Calculated properties

pseudomorphic Al0.25Ga0.75N on GaN(0001), Al atom (bonded to 3 N at 1.87 to 1.91 Å; 1.9 Å from the defect's centre; 1.0 Å into the Al0.25Ga0.75N from the interface at the N face (000-1) of GaN) at an N vacancy (charge 0; spin moment 1 μB; 1.6 Å into the Al0.25Ga0.75N from the interface at the N face (000-1) of GaN) in a stack / PBEsol ΔSCF on HSE06 geometries (remark: atoms' shifts narrowly missed their lab check; one small model of the interface; the alloy is an ordered stand-in; includes a move of the unpaired electrons, which photoemission may not show; the frozen core made Al's shifts 12% off in test molecules) / screening part of ΔBE(Al 2p) vs. avg. BE inside defect-free Al0.25Ga0.75N -0.62 eV